cadmium metastannate (CdSnO3) [R3c, no. 161], R3 order with 100% unlike pairs | r2SCAN meta-GGA | density 7.481 g/cm³ | mean distance to the nearest neighbour 2.081 Å; vs experiment: CdSnO3 (perovskite type, Pnma): density 7.615 g/cm³ (X-ray cell volume)
NaCl-type cadmium selenide | r²SCAN+D3(BJ) | density 7.026 g/cm³ | mean distance to the nearest neighbour 2.828 Å | lattice constant a 5.656 Å | shortest distance from Cd to another atom 2.828 Å; vs experiment: CdSe (cadmoselite, wurtzite type, P63mc): density 5.66 g/cm³ (X-ray density)
SnTiO3 [I4/m, no. 87] | r2SCAN meta-GGA | density 4.953 g/cm³ | mean distance to the nearest neighbour 1.897 Å | lattice constant a 12.39 Å | lattice constant c 3.750 Å | mean distance from the Sn site to its 5 nearest neighbours 2.408 Å
Ag7Ge [Fm-3m, no. 225], +0.5% biaxial strain in the (001) plane | r2SCAN meta-GGA | density 9.894 g/cm³ | mean distance to the nearest neighbour 2.901 Å | shortest distance from Ge to its first shell of neighbours 2.901 Å | longest distance from Ge to its first shell of neighbours 2.918 Å | strain normal to the (001) plane -0.722 %
RuFeO3 [R3c, no. 161] | DFT (PBEsol) | density 6.980 g/cm³ | mean distance to the nearest neighbour 1.944 Å | lattice constant a 4.826 Å | lattice constant c 14.50 Å | mean distance from the Ru site to its 6 nearest neighbours 2.021 Å
ordered AuGaS1.5Se0.5 [R3m, no. 160] | r²SCAN+D3(BJ) | density 6.207 g/cm³ | mean distance to the nearest neighbour 2.365 Å | lattice constant a 3.851 Å | lattice constant c 44.28 Å | mean distance from the Au site to its 4 nearest neighbours 2.450 Å
Pt2Ni2AgRu3 [Amm2, no. 38] | r2SCAN meta-GGA | density 13.92 g/cm³ | mean distance to the nearest neighbour 2.568 Å
SrSnSe2 [P4/mmm, no. 123] | r2SCAN meta-GGA | density 5.186 g/cm³ | mean distance to the nearest neighbour 3.074 Å | lattice constant a 4.355 Å | lattice constant c 6.149 Å | shortest distance from Sn to another atom 3.074 Å
PbCuSeF [P4/nmm, no. 129] | HSE06 hybrid DFT | density 8.227 g/cm³ | mean distance to the nearest neighbour 2.536 Å | lattice constant a 4.048 Å | lattice constant c 9.085 Å | mean distance from the Pb site to its 4 nearest neighbours 2.538 Å
ordered Mg0.5Cd0.5Zn2Rh4Si [I4/mmm, no. 139] | r2SCAN meta-GGA | density 9.773 g/cm³ | mean distance to the nearest neighbour 2.563 Å | lattice constant a 5.952 Å | lattice constant c 12.26 Å | mean distance from the Si site to its 8 nearest neighbours 2.533 Å
CsCrO2 [Fd-3m, no. 227] | r2SCAN meta-GGA | density 4.636 g/cm³ | mean distance to the nearest neighbour 2.270 Å | lattice constant a 8.534 Å | mean distance from the Cr site to its 4 nearest neighbours 1.848 Å
NiCu2Al3 [P4/mmm, no. 123] | r2SCAN meta-GGA | density 5.924 g/cm³ | mean distance to the nearest neighbour 2.513 Å | lattice constant a 2.921 Å | lattice constant c 8.765 Å | mean distance from the Ni site to its 10 nearest neighbours 2.565 Å
CoCuAl [P3m1, no. 156] | DFT (PBEsol) | density 6.747 g/cm³ | mean distance to the nearest neighbour 2.476 Å | lattice constant a 2.630 Å | lattice constant c 12.28 Å | mean distance from the Cu site to its 12 nearest neighbours 2.578 Å
CaCu2O2 [I41/amd] | DFT (PBEsol) | density 5.139 g/cm³ | mean distance to the nearest neighbour 1.922 Å | lattice constant a 5.212 Å | lattice constant c 9.476 Å | mean distance from the Ca site to its 6 nearest neighbours 2.491 Å
NbWCu2Al4 [C222, no. 21], P-4m2 order | r2SCAN meta-GGA | density 7.282 g/cm³ | mean distance to the nearest neighbour 2.599 Å
Mg4SiGe3N8 [P-4] | HSE06 hybrid DFT | density 4.159 g/cm³ | mean distance to the nearest neighbour 1.882 Å | lattice constant a 4.652 Å | lattice constant c 8.399 Å | mean distance from the Mg site to its 4 nearest neighbours 2.085 Å